Q: What does GGA-PBEsol give for Zn4SeTe2S (space group #1)?
A: The lattice constant a is 4.092 Å, the lattice constant b is 7.058 Å, the lattice constant c is 7.854 Å, the density is 5.374 g/cm³, the mean distance to the nearest neighbour is 2.441 Å and the mean distance from Zn to its 4 nearest neighbours is 2.511 Å.